First-principles data

We ran r²SCAN on a neutral Pd vacancy (next to 2 Nb, 8 Pd and 2 Zn) in NbPd6Zn (P4/mmm) (32-atom cell) and found that its N(E) within ~0.4 eV of EF is 0.422 states/eV per atom.

We ran r²SCAN on a nickel-on-silicon substitution (next to 1 Ir, 1 Si and 7 Y) in Y₂IrSi₂ (C2/m) (on 1 of 12 sublattice sites) (remark: doubtful: the average over energy may be far from the value at the Fermi level itself, and can even change the other way) and found that its N(E) within ~0.4 eV of EF is 0.540 states/eV per atom.